When a freestanding (110)-oriented ZrO$_{2}$ thin film 16 cation layers thick, cut from the ferroelectric orthorhombic Pca2_1 phase (polar c axis, bare surfaces) is calculated with one-shot HSE06 on r2SCAN+rVV10 orbitals and geometries (remark: not checked against measurements; the k-mesh can miss a band edge), the bulk-referenced electron affinity (average of the two surfaces) is 1.24 eV. When a T-phase (P42/nmc) HfO$_{2}$ (001) film with 4 layers of metal ions and vacuum on both sides (indices based on a 3.6 × 3.6 × 5.2 Å unit cell, bare surfaces) is calculated with HSE06 on r2SCAN+rVV10 geometries (remark: not checked against measurements; it may have no barrier to the lower form; only metastable; the k-mesh can miss a band edge), the bulk-referenced electron affinity (average of the two surfaces) is 2.67 eV. When an antipolar Pbca Hf$_{0.5}$Zr$_{0.5}$O$_{2}$ (001) slab in vacuum (4 cation layers) (10.0 x 5.2 x 5.1 Å reference cell for hkl, interleaved Hf and Zr planes, uncovered surfaces) is calculated with one-shot HSE06 on r2SCAN+rVV10 orbitals and geometries (remark: not checked against measurements; the k-mesh can miss a band edge), the bulk-referenced electron affinity (average of the two surfaces) is 2.39 eV. When an unsupported w-AlN(0001) film (P6_3mc, 3 cation layers) (2×2 slab, F⁻ on the positive side and H⁺ on the negative side, each at a coverage of 3 per 33 Å²) is calculated with r2SCAN+rVV10 (remark: not checked against measurements; sensitive to the arrangement of H; the k-mesh can miss a band edge), the EA (bulk band edge, positive polar face) is 4.33 eV and the electron affinity of the P− face measured from the bulk E$_{C}$ is -0.33 eV. We ran r2SCAN+rVV10 on a free-standing (110) film of 8 cation layers cut from anatase (I41/amd) TiO2 (bare) (remark: not checked against measurements; the k-mesh can miss a band edge) and found that its bulk-referenced electron affinity (average of the two surfaces) is 4.66 eV. We ran one-shot HSE06 on r2SCAN+rVV10 orbitals and geometries on a free-standing (110) film of 10 cation layers cut from zinc blende (F-43m) ZnO (indices based on a 4.5 × 4.5 × 4.5 Å unit cell, bare surfaces) (remark: not checked against measurements; the k-mesh can miss a band edge) and found that its bulk-referenced electron affinity (average of the two surfaces) is 4.79 eV. We ran one-shot HSE06 on r2SCAN+rVV10 orbitals and geometries on a free-standing (10-10) film of 6 cation layers cut from α (corundum, R-3c) Al2O3 (indexed on a 4.8 × 4.8 × 13.0 Å cell, bare) (remark: not checked against measurements; the k-mesh can miss a band edge) and found that its bulk-referenced electron affinity (average of the two surfaces) is 0.73 eV. We ran r2SCAN+rVV10 on a free-standing (001) film of 4 cation layers cut from α-PbO2-type (Pbcn) GeO2 (indexed on a 4.3 × 5.3 × 4.8 Å cell, bare) (remark: not checked against measurements; it may have no barrier to the lower form; only metastable; the k-mesh can miss a band edge) and found that its bulk-referenced electron affinity (average of the two surfaces) is 5.91 eV.